Compound  Symmetry  Case  Functional  Remark  Result
protolytic elimination of CH4 from Si(CH3)2(OH)2 + H2O to form Si(CH3)(OH)3 in the gas phase  -  -  ωB97X-D3(BJ)  -  length of the first reactant's silicon–carbon bond undergoing reaction 1.86 Å; BO_Mayer(Si–C) of the reacting bond in reactant 1 1.13; Hirshfeld charge of Si in the first reactant 0.48 e; d(H–O) of the reacting bond in the second reactant 0.96 Å; Mayer bond order of the second reactant's reacting hydrogen–oxygen bond 1.00
CuAu-I ordered InGaAs2  P-4m2  S dopant on an As site neighboring a Ga vacancy, alloy with ordered site occupancies, energetically preferred defect structure taken separately for each charge  HSE06  not checked against measurements  minimum eigenvalue of the elastic dipole tensor P(q = -2), electron chemical potential at the VBM (positive for a defect that expands the host) -8.3 eV; middle eigenvalue of the elastic dipole tensor, charge state -2, EF at the valence band maximum (positive for lattice expansion) -6.2 eV; largest elastic dipole eigenvalue at charge -2, Fermi energy at the valence-band maximum (positive if the lattice expands) -3.9 eV
an extra C atom in amorphous W64B20N16  -  mean over cells, no tunneling  PBEsol + harmonic transition-state theory on rescaled r²SCAN geometries and vibrations  not checked against measurements; a cell of the glass isn't fully settled; the settled glass's own saddles weren't calculated, which makes the barrier unsure; an unconverged hop may be higher; a site's energy may be too low, if the glass itself settled; a most stable site has a host atom moved to another place, and a lower one may have been missed; for H in metallic glasses such barriers are mostly above the measured ones; a learned potential made the glass; may be off by several orders of magnitude  log10 of the diffusion coefficient in m²/s at 25 °C -53.9; log10 of the diffusion coefficient in m²/s at 100 °C -44.4; log10 of the diffusion coefficient in m²/s at 400 °C -27.5
melt-quenched amorphous InGaZnO4 (quench rate 3 K/ps)  -  O atom (bonded to 1 In, 1 Ga and 2 Zn; 2.50 Å from the defect) at an O vacancy with one H 2.4 Å away (charge -1; as H on metal; the missing O was bonded to 2 Ga and 1 Zn; the metals nearest to the vacant site are Zn at 1.4 Å, Ga at 1.4 Å, Ga at 2.0 Å, Zn at 3.4 Å and Zn at 3.7 Å)  LAK on r²SCAN geometries  such values missed their lab check; a learned potential made the glass; it may ionize in a larger cell; metals trap two of the electrons, and in HSE06 such forms are almost never as stable as charge +1  NQCC C_Q for ¹⁷O 1.82 MHz